DFT results

At the PBEsol level, Hf at the Ta position (HfTa) in Ta$_3$BaO$_6$ (R3m, no. 160) (x_Hf = 11.1%) shows a density of states within about 0.4 eV of the Fermi level of 0.351 states/eV per atom. According to PBE, the (0001) surface of hexagonal diamond Si (P63/mmc) (19.1 Å film, hydrogen-capped) has a surface energy relative to the bulk and H2 molecules of 0.106 J/m². According to PBE, Sb$_2$Se$_{25}$ (C2, no. 5) (pair arrangement: intermediate) (remark: doubtful: it includes the strain energy of another functional's geometry) has an interaction energy of the pair (negative for attraction) of -0.108 eV. According to r2SCAN, a (11$\bar{2}$0) slab of SnNiAuIn (P3m1, no. 156) (film 8.3 angstroms in thickness) has a work function of 4.45 eV. At the r2SCAN level, Au at the Pt position (AuPt) in PtCoSi$_2$ (Pmc2$_1$, no. 26) (x_Au = 25%) shows a lattice constant a of 3.423 Å, a lattice constant b of 5.902 Å, a lattice constant c of 5.286 Å, a mean distance from the doped site to its 10 nearest neighbours of 2.668 Å and a change in volume per atom of 1.165 %. According to PBEsol, a (100) slab of SnCu$_2$Ag (Pmmn, no. 59) (film 8.8 angstroms in thickness) has a work function of 4.62 eV. According to PBE, Hg at the Ga position (HgGa) in GaInScN$_3$ (P3m1, no. 156) (on 1 of 4 sublattice sites) (remark: doubtful: the moment doesn't fit the electron count, so bands are partly filled on this k-mesh) has a calculated widest gap near the Fermi level of 0.609 eV and a calculated gap between filled and empty levels of 0.000 eV. According to r2SCAN, a (0001) slab of β-Sn$_3$N$_4$ (film 3.4 angstroms in thickness) has an electron affinity of 4.80 eV. At the r2SCAN level, Cd4Te3S (Pm-3m) shows a volume of 26.4 Å³/atom. According to vdW-DF2, a (10$\bar{1}$0) slab of PdCo (P$\bar{3}$m1, no. 164) (film 6.8 angstroms in thickness) has a density of states within about 0.2 eV of the Fermi level of 1.042 states/eV per atom, a spin polarisation near the Fermi level of -69.54 % and a largest spin moment on one atom of 1.915 μB. At the PBE level, Cu at the Au position (CuAu) (next to 2 Ag and 10 Au) in Au$_7$Ag (Fm$\bar{3}$m, no. 225) (on 1 of 28 sublattice sites) shows a substitution energy of 0.06 eV. According to PBE, BiSb$_5$As$_6$ (Cm, no. 8) has a mean distance from Sb to its 6 nearest neighbours of 3.096 Å and a mean distance from Bi to its 6 nearest neighbours of 3.143 Å. According to PBE, InSc$_3$N$_4$ (P4/mmm, no. 123) has a lattice constant a of 3.220 Å and a lattice constant c of 9.176 Å. At the WC level, Pt at the Co position (PtCo) in SnCoNb (I$\bar{4}$m2, no. 119) (biaxial ε$_∥$ = -1.5% on (001), doping level 1/8) shows a calculated gap between filled and empty levels of 0.000 eV. According to MACE-MPA-0 (machine-learned potential), the neutral Si vacancy (VSi) in TiSiC$_2$ (P3m1, no. 156) (36-atom supercell, referenced to the pure elements) has a formation energy of 5.04 eV. According to PBE+D3, MgCdTeSe (I212121) has a formation energy of -0.79 eV/atom.